{"formula": "Ni2Si contact on Si (110), with Se segregation", "xc": "r2SCAN with HSE06 band edges", "remark": "this method failed its lab check", "φBn [eV]": 0.42, "φBp [eV]": 0.69}
{"formula": "Mo3Al2C (100)/Fe2B (001)", "xc": "r2SCAN+rVV10", "work of separation (WoS) [J m⁻²]": 4.43, "minimum interfacial distance [Å]": 1.57, "contact potential difference Φ(Mo3Al2C) − Φ(Fe2B) [eV]": -1.13}
{"formula": "Hf5Sn3 contact on InGaP2 (001)", "xc": "r2SCAN with HSE06 band edges", "remark": "this method failed its lab check", "φBn [eV]": 0.64, "φBp [eV]": 1.09}
{"formula": "Cu contact on N-terminated diamond (110)", "xc": "r2SCAN with HSE06 band edges", "remark": "this method failed its lab check", "φBn [eV]": 2.54, "φBp [eV]": 2.75}
{"formula": "Mo(110) on ZrO2(−111) (baddeleyite structure)", "xc": "r2SCAN+rVV10", "remark": "this method failed a lab check: a work of adhesion's change between two substrates", "interfacial cleavage energy [J m⁻²]": 1.81, "work of adhesion Wad (at most 2γ_metal) [J m⁻²]": 1.81, "contact angle θ [deg]": 117}
{"formula": "ZrTe3 contact on Si (110)", "xc": "DFT-r2SCAN", "areal energy density of the interface [J m⁻²]": 0.56}
{"formula": "Rh2Si contact on AlGaSb2 (110)", "xc": "DFT-r2SCAN", "areal energy density of the interface [J m⁻²]": 0.43}
{"formula": "Ba (110)–rock salt-type KCl (001) interface", "xc": "r2SCAN+rVV10", "interlayer distance at the interface [Å]": 3.41}
{"formula": "ZrMo2 (100)/La2Si2O7 (011)", "xc": "r2SCAN+rVV10", "minimum interfacial distance [Å]": 2.12, "interfacial dipole shift [eV]": 2.51}
{"formula": "CaZrO3 (010)/CoSi2 (110)", "xc": "r2SCAN+rVV10", "remark": "this method missed its lab check", "bulk-crystal DC dielectric constant of the film material in the thickness direction": 49.4, "high-frequency relative permittivity ε∞ of the film's bulk crystal along the interface normal": 4.23}
{"formula": "RbDyO2 (0001)/Te4O9 (0001)", "xc": "r2SCAN+rVV10", "work of separation (WoS) [J m⁻²]": 0.54, "minimum interfacial distance [Å]": 2.75, "interfacial dipole shift [eV]": -3.21}
{"formula": "a-Al2O3 covered by largely disordered Mg3Ba", "xc": "DFT-r2SCAN", "remark": "a learned potential made the glass", "vacuum work function of the separated metal slab [eV]": 2.637, "work of adhesion Wad for rigid separation [J m⁻²]": 2.189}
{"formula": "Pb (001)–wurtzite-type AlN (10−10) interface", "xc": "r2SCAN+rVV10", "remark": "this method failed its lab check", "interfacial cleavage energy [J m⁻²]": 0.92, "work of adhesion Wad (at most 2γ_metal) [J m⁻²]": 0.92, "contact angle θ [deg]": 13}
{"formula": "a-ZrO2 covered by crystalline HfTiN2, with 7 O/nm² at the interface", "xc": "DFT-r2SCAN", "remark": "a learned potential made the glass; this method failed its lab check", "effective work function [eV]": 4.734}
{"formula": "RhPb2 contact on Si (110)", "xc": "DFT-r2SCAN", "areal energy density of the interface [J m⁻²]": -0.18}
{"formula": "Pt (100)/1L PbI2", "xc": "r2SCAN+rVV10 with HSE06 band edges", "remark": "the sheet didn't stay whole; this method failed a lab check: a barrier's change between two contacts, against spectra", "φBp [eV]": 1.418}
{"formula": "Fd-3m MgIn2S4(100) on P63mc GaN(11-20)", "xc": "r2SCAN+rVV10", "work of separation (WoS) [J m⁻²]": 0.90, "minimum interfacial distance [Å]": 2.15, "interfacial dipole shift [eV]": -0.18}
{"formula": "Cu as an interstitial at the interface of SiO2 on Si(110), graded model", "case": "0.8×10¹⁴ per cm²", "xc": "DFT-r2SCAN", "remark": "another sort of site lies lower; a nearly equal site gives another shift; includes band bending; an idealized interface; this method failed its lab check", "electron potential energy step due to the dopant, SiO2 side minus Si side [eV]": -0.21}
{"formula": "Sr3P2O8 (0001)/Al4CO4 (110)", "xc": "r2SCAN+rVV10", "work of separation (WoS) [J m⁻²]": 1.05, "minimum interfacial distance [Å]": 1.87, "interfacial dipole shift [eV]": -4.91}
{"formula": "oxygen at an interfacial interstitial position in the NiSi0.5Ge0.5(010)/Si0.5Ge0.5(001) contact", "case": "1.62×10¹⁴ per cm²", "xc": "DFT-r2SCAN", "remark": "another sort of site lies lower; an idealized interface; this method failed its lab check", "interstitial site energy in the bulk-like region of Si0.5Ge0.5, referenced to the main interfacial site [eV]": 0.38, "energy difference, interfacial interstitial minus principal interface site [eV]": 0.00, "interstitial site energy in the bulk-like region of NiSi0.5Ge0.5, referenced to the main interfacial site [eV]": 2.77, "E(Ni site, bulk NiSi0.5Ge0.5) − E(main interface site) [eV]": 1.40}
{"formula": "a-ZrO2 covered by Zr3Nb", "xc": "DFT-r2SCAN", "remark": "a learned potential made the glass", "vacuum work function of the separated metal slab [eV]": 3.495, "work of adhesion Wad for rigid separation [J m⁻²]": 4.059}
{"formula": "P63/mcm Ti5Si3(10-10) on P-1 HfZrO4(001) [baddeleyite (001)]", "xc": "r2SCAN+rVV10", "remark": "this method failed a lab check: work of separation", "work of separation (WoS) [J m⁻²]": 2.49}
{"formula": "Sb (0001)/1L MoSSe (Se side down)", "xc": "r2SCAN+rVV10", "work of adhesion W_adh for rigid separation [J m⁻²]": 0.256, "equilibrium interlayer distance deq [Å]": 3.544, "WF of the contact [eV]": 4.190, "vacuum level with the sheet relative to that without it [eV]": 0.720}
{"formula": "amorphous Hf0.7Sc0.3O1.85 on 4H-SiC", "xc": "r2SCAN with hybrid band edges", "remark": "a learned potential made the glass; this method failed a lab check: barrier for electrons", "barrier height for electrons going from 4H-SiC to Hf0.7Sc0.3O1.85 [eV]": 0.863}
{"formula": "P63/mmc Zr(0001) on F-43m AlAs(110)", "xc": "r2SCAN+rVV10", "remark": "this method failed a lab check: work of separation", "work of separation (WoS) [J m⁻²]": 2.57}
{"formula": "Pb(111) on MgTiO3(10−14) (ilmenite structure)", "xc": "r2SCAN+rVV10", "remark": "this method failed a lab check: a work of adhesion's change between two substrates", "interfacial cleavage energy [J m⁻²]": 0.43, "work of adhesion Wad (at most 2γ_metal) [J m⁻²]": 0.43, "contact angle θ [deg]": 94}
{"formula": "a-ZrO2 covered by crystalline Ti3HfC4", "xc": "DFT-r2SCAN", "remark": "a learned potential made the glass", "vacuum work function of the separated metal slab [eV]": 4.205, "work of adhesion Wad for rigid separation [J m⁻²]": 1.912}
{"formula": "a-Al2O3 covered by CuTa", "xc": "DFT-r2SCAN", "remark": "a learned potential made the glass", "vacuum work function of the separated metal slab [eV]": 4.080, "work of adhesion Wad for rigid separation [J m⁻²]": 1.564}
{"formula": "Pm-3m ScPd3(110) on P-4m2 InGaP2(100) [zincblende (110)]", "xc": "r2SCAN+rVV10", "minimum interfacial distance [Å]": 2.39, "interfacial dipole shift [eV]": -0.43}
{"formula": "amorphous SiO2/largely crystalline HfO2 with a layer of Pr oxide at 10.9×10¹⁴ cations/cm²", "xc": "DFT-r2SCAN", "remark": "a learned potential made the glass; this method failed its lab check", "ΔVth [V]": -0.858, "additional thickness [Å]": 4.202, "ΔE per cation vs. crystalline oxide [eV]": -0.379}
{"formula": "TiAl (101)–zircon-type ZrSiO4 (100) interface", "xc": "r2SCAN+rVV10 with HSE06 band edges", "φBn [eV]": 1.68}
{"formula": "Pd2Ge on H-terminated diamond(001)", "xc": "DFT-r2SCAN", "areal energy density of the interface [J m⁻²]": 1.41}